Calculated properties

compound & symmetry & system & theory & result \\
\hline
gas-phase reaction SiCl(CH$_3$)$_3$ + PH$_3$ → CH$_3$SiCl(CH$_3$)PH$_2$ + CH$_4$ & - & - & ωB97X-D3(BJ) & Si-C distance (reacting bond in the first reactant) 1.86 Å; Si-C Mayer bond order (reacting bond in the first reactant) 1.15; Hirshfeld charge on the Si in the first reactant 0.39 e; H-P distance (reacting bond in the second reactant) 1.42 Å; H-P Mayer bond order (reacting bond in the second reactant) 0.98 \\
product complex of the gas-phase ligand exchange Pt(MeCp)(CH3)3 + SiH(CH3)3 → PtH(MeCp)(CH3)2 + Si(CH3)4 & - & singlet & ωB97X-D3(BJ) & Si-C distance (bond that the reaction forms) 1.88 Å; Si-C Mayer bond order (bond that the reaction forms) 1.11 \\
vapor-phase protolysis SiCl$_2$(CH$_3$)(N(CH$_3$)$_2$) + HCl -> SiCl$_3$N(CH$_3$)$_2$ + CH$_4$ & - & - & ωB97X-D3(BJ) & Si-C distance (reacting bond in the first reactant) 1.85 Å; Si-C Mayer bond order (reacting bond in the first reactant) 1.17; Hirshfeld charge on the Si in the first reactant 0.39 e; H-Cl distance (reacting bond in the second reactant) 1.28 Å; H-Cl Mayer bond order (reacting bond in the second reactant) 0.99 \\
the product complex of the gas-phase ligand exchange Pt(CH3)2(cod) + SiCl4 → Pt(CH3)(cod)Cl + SiCl3CH3 & - & singlet; cod: 1,5-cyclooctadiene & ωB97X-D3(BJ) & Si-C distance (bond that the reaction forms) 1.83 Å; Si-C Mayer bond order (bond that the reaction forms) 1.21 \\
first intermediate in the aqueous oxidation of the Si-C bond of Si(OH)F2-CH2SiH3 (a cluster model of SiC or SiCO) by H2O2 with F⁻ & - & 3 further explicit waters, etchant at 1 mol/L, its parts already together, multistep oxidation; at this point: adduct & B3LYP-D4/C-PCM & Si-C distance (bond to the leaving group) 1.869 Å \\
Mo & Im-3m & Si-C pair (Si on Mo's site and interstitial C), 108-site supercell & r²SCAN & Si-C distance (in the most stable configuration found) 1.82 Å \\
exchange reaction SiHCl$_2$CH$_2$CH$_3$(g) + Zn(C$_2$H$_5$)$_2$(g) → SiCl$_2$(CH$_2$CH$_3$)$_2$(g) + ZnH(C$_2$H$_5$)(g) & - & - & ωB97X-D3(BJ) & Si-C distance (new bond in the first product) 1.85 Å; Si-C Mayer bond order (new bond in the first product) 1.12; Hirshfeld charge on the Si in the first product 0.37 e; Zn-H distance (new bond in the second product) 1.54 Å; Zn-H Mayer bond order (new bond in the second product) 0.94; Hirshfeld charge on the Zn in the second product 0.41 e \\
first-order saddle point on the gas-phase ligand-exchange pathway from AlH$_2$(C$_2$H$_5$) + SiH$_4$ to AlH$_3$ + SiH$_3$CH$_2$CH$_3$ & - & singlet path & ωB97X-D3(BJ) & Si-C distance (forming bond) 2.26 Å; Si-C Mayer bond order (forming bond) 0.52 \\
third intermediate in the aqueous cleavage of the Si-C bond of Si(OH)F2-CH3 (a cluster model of a low-k organosilicate) by F⁻ with NH4⁺ & - & 3 further explicit waters, etchant at 1 mol/L, its parts already together, associative path; at this point: adduct & B3LYP-D4/C-PCM & Si-C distance (bond to the leaving group) 1.900 Å \\
intermediate in the aqueous oxidation of the Si-C bond of Si(OH)2F-CH3 (a cluster model of a low-k organosilicate) by HO2⁻ & - & 3 further explicit waters, etchant at 1 mol/L, multistep oxidation; at this point: adduct & B3LYP-D4/C-PCM & Si-C distance (bond to the leaving group) 1.877 Å \\
the gas-phase reaction MoH2Cp2 + Si(NH2)4 → MoH2(NH2)Cp + Si(NH2)3(cyclo[CHCHCHCHCH]) & - & second reactant: a molecular model of an amino group; surface modeled: silicon nitride & ωB97X-D3(BJ) & Si-C distance (new bond in the second product) 1.91 Å; Si-C Mayer bond order (new bond in the second product) 0.92; Hirshfeld charge on the Si in the second product 0.45 e \\
the transition state of the gas-phase ligand exchange SiCl(CH3)3 + SiCl(CH3)3 → SiCl2(CH3)2 + Si(CH3)4 & - & singlet path, step 1 of 2 & ωB97X-D3(BJ) & Si-C distance (bond that the reaction forms) 2.32 Å; Si-C Mayer bond order (bond that the reaction forms) 0.47 \\
gas-phase reaction SiHF(CH$_3$)$_2$ + HF → SiHF$_2$CH$_3$ + CH$_4$ & - & - & ωB97X-D3(BJ) & Si-C distance (reacting bond in the first reactant) 1.86 Å; Si-C Mayer bond order (reacting bond in the first reactant) 1.12; Hirshfeld charge on the Si in the first reactant 0.44 e; H-F distance (reacting bond in the second reactant) 0.93 Å; H-F Mayer bond order (reacting bond in the second reactant) 0.97 \\
first-order saddle point on the gas-phase ligand-exchange pathway from Ti(CH$_3$)Cl$_3$ + SiH$_2$I$_2$ to TiCl$_3$I + SiH$_2$ICH$_3$ & - & singlet path & ωB97X-D3(BJ) & Si-C distance (forming bond) 2.07 Å; Si-C Mayer bond order (forming bond) 0.70 \\